First-principles data

Crystal & Case & Theory & Remark & Result \\
\hline
aqueous cleavage of the Si-H bond of SiH(SiH3)2-H (a cluster model of silicon) by OH⁻ with N(CH3)4⁺ & 3 extra explicit H2O, [preassociated etchant] = 1 M, associative mechanism & r2SCAN-D4/SMD//B3LYP-D4 & this method missed its lab check; the change with temperature is unreliable; rough, as its top isn't a saddle & log10 of the Eyring rate per bond in s⁻¹ (80 °C, 1 mol/L of preassociated etchant) 1.7 \\
Si–Cl bond cleavage by F⁻ in Si(SiH$_{3}$)$_{3}$–Cl (a cluster model of halogen-etched silicon) in aqueous solution & no further explicit waters, etchant at 1 mol/L, direct path with no adduct & r2SCAN-D4/SMD//B3LYP-D4 & this method missed its lab check; the change with temperature is unreliable; rough, as its top isn't a saddle; with so few waters the separated reactants lie too high, so the etchant seems too reactive & log10 of the Eyring rate per bond in s⁻¹ (80 °C, 1 mol/L of etchant) 9.6 \\